First-principles data

Q: What does r2SCAN on HSE06 geometries give for a B substitutional on Al next to a N monovacancy in wurtzite AlN (charge +2, spin 1/2, about Cs symmetry, nucleus: Al with 3 N at 1.84 to 1.85 Å, with the most spin, mean of 2 alike)?
A: The ²⁷Al nuclear quadrupole coupling constant (NQCC) is 20.0 MHz and the Voronoi spin population of the atom is 0.250 electrons.

Task: estimate the r2SCAN on HSE06 geometries result for Nb on Al's site in α-Al2O3 (space group R-3c) (charge -1, spin 3/2, about C3 symmetry, nucleus: Al with 6 O at 1.84 to 2.01 Å, 3.52 Å from the atom with the most spin, mean of 3 alike).
Answer: ²⁷Al nuclear quadrupole coupling constant (NQCC) -6.89 MHz and Voronoi spin population of the atom 0.005 electrons